Formula; Symmetry; Case; Theory; Result; observed
Ag3AuS2; #72; -; DFT-HSE06; "a-axis length 5.247 Å; b 12.67 Å; lattice constant c 7.321 Å; theoretical density 7.981 g/cm^3; average distance from each atom to its closest neighbor 2.475 Å; shortest nearest-neighbor distance 2.361 Å"; Ag3AuS2 (uytenbogaardtite, R-3c): density = 8.3 g/cm³
MgHf2In3; Cmmm; Li substituting for Mg, 1 in 6; DFT-r2SCAN; "a-axis length 4.180 Å; b 13.66 Å; lattice constant c 4.458 Å; ⟨dNN⟩ (dopant site, 12-fold coordination) 3.085 Å; lattice volume change on a per-atom basis -0.461 %"; -
MgC2; P42/mnm; Se substituting for Mg, 1 in 16; DFT-HSE06; "a-axis length 3.955 Å; lattice constant c 4.914 Å; ⟨dNN⟩ (dopant site, 2-fold coordination) 2.162 Å; lattice volume change on a per-atom basis 0.674 %"; -
ordered Ta0.8Nb0.2W; #123; -; DFT-r2SCAN; "a-axis length 3.226 Å; lattice constant c 16.13 Å; theoretical density 17.18 g/cm^3; average distance from each atom to its closest neighbor 2.793 Å; shortest nearest-neighbor distance 2.792 Å"; -